When a free-standing 1.1 nm thick (100) film of CuAl2 (I4/mcm) (11 atomic layers, both faces Al-terminated and cut 1.09 Å above the next Al layer, with 3.5 Cl atoms/nm² adsorbed in an ordered layer on the top face, 300 K, current along [010]) is calculated with PBEsol on rescaled r²SCAN geometries (remark: not checked against measurements; partly reconstructed from the ideal cut), the Sharvin conductance per unit width with E$_{F}$ shifted by -0.2 eV is 10.1 G₀/nm, the Sharvin conductance per unit width with E$_{F}$ shifted by -0.1 eV is 10.5 G₀/nm, the Sharvin conductance per unit width with E$_{F}$ shifted by +0.1 eV is 9.80 G₀/nm and the Sharvin conductance per unit width with E$_{F}$ shifted by +0.2 eV is 9.90 G₀/nm.
When O interstitial near the amorphous Al$_{2}$O$_{3}$/amorphous In$_{3}$GaZn$_{2}$O$_{8}$ interface (interface 1, depth 5.6 Å into a-Al$_{2}$O$_{3}$, CN(Al) = 1 and CN(O) = 1 for charge 0, CN(Al) = 3 for charge -2) is calculated with hybrid DFT (HSE06) (remark: one site in one model; the defect moves or rebonds away from this site; its depth differs with its charge; this method missed its lab check), the effective correlation energy U_eff at charge state -1 is -0.26 eV.
We ran DD-RSH-CAM on a tellurium substitutional on sulfur (TeS) in rock salt PbS (remark: this method missed its lab check) and found that its stable dopant charge state q (the only one) is 0.00 e.
When one impact of a neutral 25 eV Ar atom on Si(100)-(2×1), with one H on each dimer atom, after adding 2.5 HCl per nm² (incident along the normal, on a line that passes 0.89 Å from H 0.8 Å below the top and 0.40 Å from Si 2.1 Å below the top, slab at 0 K) is calculated with RPBE molecular dynamics (remark: not checked against measurements; one trajectory, not a mean), the maximum depth d$_{max}$ of Ar below the topmost host atom (negative above it) is 1.86 Å and the maximum recoil energy of any slab atom is 11.13 eV.
We ran r²SCAN+rVV10 on one Ga atom on free-standing monolayer 1H-MoS2 with O in place of both S atoms of one column (at the transition state for passing through) and found that its E$_{def}$ of the sheet is 6.97 eV.
We ran DFT (r2SCAN) on Sc_i in a-SiN:H ([H] = 20 at.%) (charge state +2, averaged over the lowest-energy site in each cell) (remark: the glass is a bond-switching model; the guest binds to a flaw of the glass in some cells) and found that its Bader charge of Sc is 1.72 e and its total magnetization is 1 μB.
We ran r²SCAN molecular dynamics on one impact of a neutral 25 eV Ar atom on clean α-Al$_{2}$O$_{3}$(0001) surface (incident along the normal, on a line that passes 0.74 Å from O 0.1 Å below the top and 1.36 Å from Al at the top, slab at 0 K, depths below the host's highest atom, negative above it) (remark: the total energy wasn't well conserved; one trajectory, not a mean) and found that its projectile kinetic energy at 72 fs is 1.81 eV, its projectile kinetic energy at 90.6 fs is 2.41 eV, its projectile kinetic energy at 109.1 fs is 2.66 eV, its projectile kinetic energy at 126.5 fs is 2.79 eV and its projectile kinetic energy at 142.9 fs is 2.80 eV.
When Fe on Ge's site in rutile GeO2 (P42/mnm) (charge +1, spin 3/2, about D2h symmetry, nucleus: Ge with 6 O at 1.87 to 1.97 Å, 3.47 Å from the atom with the most spin, mean of 4 alike) is calculated with DD-PBE0 on HSE06 geometries, the spin-up minus spin-down electron count in the atom's Voronoi cell is 0.001 electrons.
When a single Ni adatom on Cu(100) under 1.5% of biaxial tension is calculated with DFT-PBEsol (remark: the same calculation in r2SCAN+rVV10 missed its lab check on metal adatoms), the atomic adsorption energy with respect to the isolated atom (negative means binding) is -4.125 eV.
When N diffusion along the coincidence interface of Ir(111) with N-terminated WC-type TaN(0001) (16:13 lattice match, 13.9° rotation, strains of 2.7% and 2.7% in TaN) is calculated with DFT-PBEsol (remark: the same calculation in r2SCAN missed its lab check; an idealized interface; some host atoms leave their sites in the lowest form), the segregation energy from the Ir lattice interior, most stable bulk site as reference (negative = stable segregation) is -1.67 eV.
We ran r²SCAN+rVV10 on one NH3 molecule in amorphous phase of GeSe$_{2}$ (most favorable site in one cell, center to nearest glass atom 2.79 Å before insertion, shortest contact after insertion 1.99 Å for N–Ge, no thermal motion) (remark: a learned potential made the glass; bonds of the glass change) and found that its Bader charge q$_{mol}$ of the molecule is 0.11 e, its maximum bond length in the molecule is 1.033 Å, its largest shift in position of a host atom is 1.16 Å and its glass strain energy is 0.85 eV.
When an As vacancy near the interface of Al2O3 on In0.5Ga0.5As(110) (3.1 Å into the In0.5Ga0.5As from interface 1, the upper (110) face of In0.5Ga0.5As against Al2O3, at a site bonded to 2 Ga + 2 In) is calculated with hybrid DFT (HSE06) (remark: one site in one model; includes a wider rearrangement of the stack; not converged with the cell's size; this method missed its lab check), the E$_{t}$ − E$_{v}$ (+1/0), In$_{0.5}$Ga$_{0.5}$As is 0.44 eV, the E$_{C}$ − E$_{t}$ (+1/0, In$_{0.5}$Ga$_{0.5}$As) is 0.08 eV, the E(+1/0) − E$_{V}$, with E$_{V}$ of amorphous Al$_{2}$O$_{3}$ is 4.51 eV, the conduction band minimum of amorphous Al$_{2}$O$_{3}$ minus the (+1/0) charge transition level is 0.93 eV, the E$_{t}$ − E$_{v}$ (0/-1), In$_{0.5}$Ga$_{0.5}$As is 0.52 eV and the E$_{C}$ − E$_{t}$ (0/-1, In$_{0.5}$Ga$_{0.5}$As) is 0.00 eV.
We ran r²SCAN+rVV10 on a C atom (bonded to H and 2 C; one of 5 alike) of intact adsorbed aniline on a-Ta$_{2}$O$_{5}$ with OH coverage of 4.7 nm⁻² (adsorbed at a surface density of 0.79 × 10¹⁴ per cm²) (remark: one small patch, and a learned potential made the glass; the surface is metastable, as it has a lower form) and found that its length of the C–H bond is 1.09 Å, its length of the C–C bond is 1.39 Å and its z − z(top heavy atom of the adsorbate-free surface) is -0.7 Å.
We ran DFT-PBEsol on iron as a solute on the (111) face of Pt (Fm-3m) (unreconstructed vicinal (332), close-packed B-type steps (triangular microfacet), terrace width 12.8 Å, one Fe per 8.3 Å of step length, Fe adatom at an hcp terrace site) (remark: converged only to about 0.04 eV) and found that its ΔΦ relative to the clean surface is -0.66 eV.
We ran transition-state theory on HSE06-D3(BJ)//r²SCAN+rVV10 with a CCSD(T) cluster correction on the reaction O-VCl3* + H2O → O-VCl2(OH)* + HCl (co-reactant's ligand exchange; following O-H* + VCl4 → O-VCl3* + HCl; the grafted V is bonded to one O and one OH of the surface) on hydroxylated (101) surface of α-cristobalite SiO$_{2}$, 4.9 OH nm⁻², all single silanols (A = 1.63 nm² per surface cell) (remark: r2SCAN+rVV10 missed its lab check on barriers; the products lie above the transition state) and found that its log10 of the number of barrier crossings per second per free site from the gas at 1 Torr, 200 °C is 3.6, its log10 of the number of barrier crossings per second per free site from the gas at 1 Torr, 300 °C is 3.2, its log10 of the number of barrier crossings per second per free site from the gas at 1 Torr, 400 °C is 3.0, its common logarithm of the rate constant in s⁻¹ for the adsorbed reactant to cross the barrier at 100 °C is 2.3, its common logarithm of the rate constant in s⁻¹ for the adsorbed reactant to cross the barrier at 200 °C is 4.4 and its common logarithm of the rate constant in s⁻¹ for the adsorbed reactant to cross the barrier at 300 °C is 5.8.
When the reaction RhCp(CO)2* → Rh(cyclo[CCHCHCHCH])(CO)2* + H* on Rh(211) precovered with 7.3 CO per nm² (in-plane cell area 1.78 nm²) is calculated with rev-vdW-DF2 (remark: this method missed its lab check on clean surfaces' barriers; the barrier may be too high, as the path starts above the reactants' lowest state; the clean surface was searched harder than the layer), the transition-state energy relative to that on the clean surface, both referenced to the gas phase is 1.87 eV.
When a surface Zn atom (bonded to 4 O; 1.2 Å below the adsorbate-free surface's top heavy atom; one of 3 alike) beside reacted SiHCl3 (split into Cl2HSi (on O) and Cl (on Zn)) on hydroxylated wurtzite ZnO(0001) (5.6 bridging OH/nm²) (adsorbed at a surface density of 0.92 × 10¹⁴ per cm²) is calculated with r²SCAN ΔSCF on r²SCAN+rVV10 geometries (remark: its lab check passed, but had no case like this; the slab has an unscreened polarization field; the slab's own field lowers the top's lines by roughly 0.2 eV against the substrate's; other products may be lower), the zinc 2p3/2 core-electron binding energy shift (ΔCEBE) from the same level in the substrate is 0.55 eV and the Zn 2p3/2 core-level shift excluding final-state screening, relative to the same line of the substrate is 0.33 eV.
We ran optB88-vdW//rev-vdW-DF2 on MoOCl4 adsorbed on Si-terminated Mo3Si(110) precovered with 14.8 O per nm² (1.35 nm² cell) (remark: the same calculation in rev-vdW-DF2 missed its lab check on clean surfaces; the surface itself rearranges; an adsorbed state may be short-lived; only a state on top of the layer, and a chemisorbed one may have been missed; it may split as it lands; the layer has a lower arrangement that the search missed) and found that its adsorption energy E$_{ads}$ (negative = bound) is -0.69 eV.
We ran optB88-vdW on rev-vdW-DF2 geometries on an ordered monolayer of the sulfonic acid C6H6O3S (R-SO3H → RSO3* + H*, R = phenyl, H* on a surface anion) on clean Cu$_{2}$O(111) (coverage 4.84 molecules nm⁻², 3 per surface cell) (remark: this kind of calculation missed its lab check; such changes were mostly too negative; a non-stoichiometric surface may be more stable; not every molecule is bonded to the surface; protons moved, so the layer isn't quite the equation's product; includes a rearrangement of the surface) and found that its coating-induced work function change Δφ from the vacuum level shift under flat-band conditions is 0.34 eV.
When an N atom (bonded to 5 Ta at 2.10 to 2.23 Å; 3.1 Å from the defect's centre; in the electrode's outer plane) at Si on Hf's site (3.0 Å into the amorphous HfO2 from the electrode's outer plane) in a stack of TaN(001)/a-HfO$_{2}$/TaN(001) MIM structure with 4.8 added oxygen atoms per nm² is calculated with LAK ΔSCF on r²SCAN geometries (remark: atoms' shifts narrowly missed their lab check; one small model of the interface; the stack has a lower, rebuilt form; includes a wider rearrangement of the stack), the ΔE$_{B}$(N 1s) relative to the same atom in the defect-free system is 0.08 eV.
When the etch step *RuO + *Cl → RuOCl(g) (the Ru is an adatom, and takes Cl from the terrace) on Ru(10-10) with a terrace Cl density of 1.1 per nm² (surface area of 0.92 nm² per cell) is calculated with r²SCAN+rVV10 (remark: r2SCAN+rVV10's magnetism here may be an artefact; the open-shell product is less sure), the zero-point vibrational energy correction to the reaction energy, final state the separated products is -0.04 eV.
When a metal with a share of the trapped electrons at interstitial H (charge -1; with two electrons trapped on metals) in amorphous InGaZnO4 (cooled at 3 K/ps) is calculated with LAK ΔSCF on r²SCAN geometries (remark: not checked against measurements; a learned potential made the glass; most sites may ionize in a larger cell; some sites aren't minima in HSE06; most sites include a lasting rearrangement of the glass; most sites are probably less stable than at charge +1), the 1σ width of the In 3d core-level shift (CLS) distribution for the 33 sites where that species is In is 0.32 eV.
We ran DFT (r2SCAN) on an O atom (bonded to 1 In, 1 Ga and 2 Zn; 2.77 Å from the defect) at an O vacancy with one H 3.9 Å away (charge -1; as H on metal; the missing O was bonded to 2 In and 1 Zn; the metals nearest to the vacant site are Ga at 1.1 Å, Zn at 1.8 Å, Zn at 2.0 Å, In at 3.3 Å and Zn at 3.4 Å) in a-In–Ga–Zn–O with cation ratio In:Ga:Zn = 3:1:1 (remark: such values missed their lab check; a learned potential made the glass; it may ionize in a larger cell; metals trap two of the electrons, and in HSE06 such forms are almost never as stable as charge +1) and found that its C_Q (e²qQ/h) of ¹⁷O is 3.30 MHz and its electric-field-gradient (EFG) asymmetry η is 0.89.
We ran RPBE ΔSCF on r²SCAN+rVV10 geometries on a surface Si atom (bonded to 4 Ti and Si, and to Zr of the adsorbate; 0.1 Å below the adsorbate-free surface's top heavy atom) beside intact adsorbed ZrCp(NMe2)3 on bare C54-TiSi2(001) (coverage 0.64 per nm²) (remark: its lab check passed, but had no case like this; the thin slab distorts; the surface is metastable, as it has a lower form; at best metastable, as a reacted form is lower) and found that its E$_{B}$(Si 2p3/2) (E$_{F}$ = 0, calibrated to one experimental line) is 98.97 eV and its silicon 2p3/2 core-electron binding energy shift (ΔCEBE) from the same level in the substrate is -0.11 eV.